Ca<sub>5</sub>Pd<sub>4</sub>Au in P4/mmm by DFT-r2SCAN -> ε<sub>1</sub> at 633 nm -9.9, imaginary relative permittivity (2nk) at 633 nm 6.5
Na<sub>3</sub>H<sub>2</sub>Cl in P-3m1 by r²SCAN shifted to the HSE06 gap -> absorption threshold for vertical transitions at α = 1 μm⁻¹ 5.25 eV, computed optical absorption onset relative to E<sub>g</sub> 0.20 eV, absorption threshold for vertical transitions at α = 10 μm⁻¹ 5.54 eV, direct absorption coefficient at 589 nm 0.00 per μm, limiting efficiency of a 0.5-micrometre-thick solar cell based on the direct absorption spectrum 0.0 %
C<sub>12</sub>H<sub>19</sub>NO<sub>4</sub> in P2<sub>1</sub> by r²SCAN+rVV10 shifted to the HSE06 gap -> n (λ = 589 nm, E at 35° to c) 1.59, index of refraction for b-polarized light (589 nm) 1.72, principal refractive index at 589 nm (47° from a) 1.74
C<sub>4</sub>H<sub>6</sub>S<sub>3</sub> in P2<sub>1</sub>/c by r²SCAN+rVV10 -> NN C–H separation 1.09 Å, NN C–S separation 1.67 Å
VRuRhGe in I-4m2 by DFT-r2SCAN -> mean atomic volume 13.6 A^3/atom
Tl<sub>3</sub>CmCl<sub>6</sub> in P2<sub>1</sub>/c by r²SCAN+rVV10 -> formation energy -1.76 eV per atom
Sc<sub>2</sub>MgCo<sub>2</sub> in P4/m by DFT-r2SCAN -> NN Mg–Co separation 2.64 Å, NN Sc–Co separation 2.65 Å
Y8Si3PS4 in R-3m by DFT-r2SCAN -> bulk modulus B 79 GPa
K<sub>2</sub>Cr<sub>4</sub>O<sub>13</sub> in Pc by DFT-r2SCAN -> electron DOS mass m<sub>de</sub> 9.4 m₀, N<sub>c</sub> at 300 K 7.2e+20 per cm³, gap to the next-higher conduction band 0.00 eV, valence band DOS mass 26 m₀, effective density of states for holes at T = 300 K 3.3e+21 per cm³, splitting of the top two valence bands 0.00 eV
LaAsO<sub>3</sub> in P2<sub>1</sub>/c by DFT-r2SCAN -> dE_g/dP -3.2 meV/GPa, computed derivative of the band gap with respect to ln V 0.25 eV, computed V(∂E<sub>g</sub>^dir/∂V) 0.26 eV, bulk modulus 76.5 GPa
TaFe<sub>4</sub> in I4/m by DFT-r2SCAN -> volume dependence of the magnetic moment, ∂ln m/∂ln V 0.98, bulk modulus 180 GPa
Rb2ZnSi2O6 in C2221 by DFT-r2SCAN -> electron DOS mass m<sub>de</sub> 0.44 m₀, N<sub>c</sub> at 300 K 7.2e+18 per cm³, gap to the next-higher conduction band 1.38 eV, m<sub>h</sub>* 5.8 m₀, valence band DOS mass 4.9 m₀, effective density of states for holes at T = 300 K 2.7e+20 per cm³